[r²SCAN+rVV10] C₁₀H₈O₈Zn in C2/c, No. 15: stiffness matrix element C11 = 32.7 GPa, stiffness matrix element C12 = 13.5 GPa, stiffness matrix element C13 = 12.8 GPa, stiffness matrix element C22 = 46.4 GPa, stiffness matrix element C23 = 22.1 GPa, stiffness matrix element C33 = 34.9 GPa
[DFT-r2SCAN] YNi₃Si₂ in C2/m, No. 12: enthalpy of formation = -0.77 eV per atom